Simulation summary

| Compound | Space group | System | Theory | Remark | Result |
|---|---|---|---|---|---|
| Ga5As3S3 | Pmm2 | interstitial S | r²SCAN with HSE06 band edges | further charges may be stable | transition level ε(0/2-) measured from the VBM 1.54 eV; transition level ε(0/2-) measured down from the CBM 0.17 eV |
| Li<sub>3</sub>HoSb<sub>2</sub> | P-3m1 | vacancy on the antimony sublattice | r²SCAN with HSE06 band edges | further charges may be stable; 4f levels left out | transition level ε(+/0) measured from the VBM 0.13 eV; transition level ε(+/0) measured down from the CBM 0.01 eV |
| zircon-type YAsO<sub>4</sub> | I4<sub>1</sub>/amd | arsenic self-interstitial | HSE06 hybrid DFT | - | transition level ε(5+/3+) measured from the VBM 1.02 eV; transition level ε(5+/3+) measured down from the CBM 5.09 eV; transition level ε(2+/+) measured from the VBM 2.66 eV; transition level ε(2+/+) measured down from the CBM 3.45 eV; transition level ε(+/0) measured from the VBM 3.93 eV; transition level ε(+/0) measured down from the CBM 2.18 eV |
| LaTa3O9 | C2/m | interstitial Ta | r²SCAN with HSE06 band edges | further charges may be stable | transition level ε(5+/4+) measured from the VBM 2.95 eV; transition level ε(5+/4+) measured down from the CBM 0.84 eV |
| CuPt-type InGaP<sub>2</sub> | - | oxygen at the phosphorus position, Wyckoff position 3a (0, 0, 0.62) | r²SCAN with HSE06 band edges | - | transition level ε(+/0) measured from the VBM 1.17 eV; transition level ε(+/0) measured down from the CBM 0.32 eV; transition level ε(0/-) measured from the VBM 1.21 eV; transition level ε(0/-) measured down from the CBM 0.28 eV |
| MoO3-II | P21/m | F on O's site, site 2e at 0.6 0.25 0.18 | DD-RSH-CAM | - | transition level ε(+/0) measured from the VBM 2.85 eV; transition level ε(+/0) measured down from the CBM 1.81 eV; transition level ε(0/-) measured from the VBM 3.70 eV; transition level ε(0/-) measured down from the CBM 0.97 eV |
| La<sub>3</sub>AgO<sub>6</sub> | P2/m | chlorine at the oxygen position, Wyck. 4o, x/a = 0.14, y/b = 0.25, z/c = 0.83 | DD-RSH-CAM | - | transition level ε(+/0) measured from the VBM 2.12 eV; transition level ε(+/0) measured down from the CBM 1.31 eV; transition level ε(0/-) measured from the VBM 2.57 eV; transition level ε(0/-) measured down from the CBM 0.86 eV |
| BaSr<sub>2</sub>MgSi<sub>2</sub>O<sub>8</sub> | P-3m1 | lithium at the strontium position | HSE06 hybrid DFT | further charges may be stable | transition level ε(0/-) measured from the VBM 0.65 eV; transition level ε(0/-) measured down from the CBM 6.01 eV |